Calculated properties

Y4PtS2 [Cmcm] by r2SCAN meta-GGA -> ΔHf -1.7 eV/atom
Co5Ni6Rh [Cmmm] by r2SCAN meta-GGA -> ΔHf 0.0 eV/atom
Li3AlSb2 [Ibam] by r2SCAN meta-GGA -> ΔHf -0.6 eV/atom
Mg3Al [I4/mmm] by r2SCAN meta-GGA -> ΔHf 0.0 eV/atom
Zr2PdZn [P4/mmm] by r2SCAN meta-GGA -> ΔHf -0.4 eV/atom
Na2MnRh2Se6 [C2/m] by r2SCAN meta-GGA -> ΔHf -0.8 eV/atom
Y3Ni4 [Cmcm] by r2SCAN meta-GGA -> ΔHf -0.3 eV/atom
BaSrGa2Al2 [P4mm] by r2SCAN meta-GGA -> ΔHf -0.5 eV/atom
UIrSi [Pnma] by r2SCAN meta-GGA -> ΔHf -0.9 eV/atom
Sr3Pd3Al [C2/m] by r2SCAN meta-GGA -> ΔHf -0.6 eV/atom
Sr2LaInO [P4/mmm] by r2SCAN+rVV10 -> ΔHf -1.5 eV/atom
ScHf3Rh12 [P4/mmm] by r2SCAN meta-GGA -> ΔHf -0.7 eV/atom
HfTiSbP [P63mc] by r2SCAN meta-GGA -> ΔHf -1.1 eV/atom
CuAl [P21/m] by r2SCAN meta-GGA -> ΔHf -0.2 eV/atom [measured: CuAl (C2/m): formation enthalpy = -9.8 kcal/mol (298 K)]
HfPd2Cu [Pmmn] by r2SCAN meta-GGA -> ΔHf -0.6 eV/atom
RaSr2S3 [P-3m1] by r2SCAN+rVV10 -> ΔHf -2.4 eV/atom
CuPdSe3 [P21/m] by r2SCAN meta-GGA -> ΔHf -0.2 eV/atom
Sr3CrN3 [Cmcm] by r2SCAN meta-GGA -> ΔHf -0.9 eV/atom
Hf2CBrCl [P3m1] by r2SCAN+rVV10 -> ΔHf -1.6 eV/atom
C14H34N12O12S4 [P-1] by r2SCAN+rVV10 -> ΔHf -0.5 eV/atom
Ca3BiTe4 [I4/mmm] by r2SCAN+rVV10 -> ΔHf -1.4 eV/atom
Tl3Pb2NpTe6 [C2/m] by r2SCAN+rVV10 -> ΔHf -0.6 eV/atom
Nd4GeO8 [Pnma] by r2SCAN meta-GGA -> ΔHf -3.3 eV/atom
Ca2InGe [Amm2] by r2SCAN meta-GGA -> ΔHf -0.7 eV/atom